Task: estimate the MACE-MPA-0 (machine-learned potential) result for Lu4 O12 Zr3 (P1, #1).
Answer: bulk modulus B0 175 GPa

Task: estimate the PBEsol result for Li2MgZnN2 (R3m).
Answer: bulk modulus B0 112 GPa

Task: estimate the r²SCAN result for Ba4SrCa3Bi4 (I-42m).
Answer: bulk modulus B0 25 GPa

Task: estimate the PET-OMat-S (machine-learned potential) result for MgCd2SSe2 (P3m1).
Answer: bulk modulus B0 63 GPa

Q: What does PBEsol give for Cu1 In1 Pd1 Ti1 (F-43m, #216)?
A: The bulk modulus B0 is 150 GPa.

Q: What does PET-OMAD-S (machine-learned potential) give for Au1 Ge2 Zr1 (P4/nmm, #129)?
A: The bulk modulus B0 is 123 GPa.

Task: estimate the PET-OMAD-S (machine-learned potential) result for HfTiAg2 (P4mm).
Answer: bulk modulus B0 122 GPa

Task: estimate the SOGGA result for ordered RbKCdSn0.5Si0.5 (Amm2, #38).
Answer: bulk modulus B0 16 GPa

Task: estimate the PBEsol result for S4 Sc5 Si1 (I4/m, #87).
Answer: bulk modulus B0 102 GPa

Q: What does PET-MAD-S 1.6 (machine-learned potential) give for Ge1 Sc4 Te4 (C2/m, #12)?
A: The bulk modulus B0 is 45 GPa.

Q: What does PET-MAD-S 1.6 (machine-learned potential) give for ordered Mg0.2Hg0.8S0.2Te0.4Se0.4 (Pm, #6)?
A: The bulk modulus B0 is 43 GPa.

Q: What does PET-OMAD-S (machine-learned potential) give for Al1 K1 Te2 (C2/c, #15)?
A: The bulk modulus B0 is 14 GPa.